{"formula": "tetragonal HfBa2Se4", "sg": "I4/mmm, No. 139", "xc": "r2SCAN+rVV10", "volume [Å³ per atom]": 30.8}
{"formula": "tetragonal ScPrGe", "sg": "I4/mmm, No. 139", "xc": "DFT-r2SCAN", "volume [Å³ per atom]": 25.3}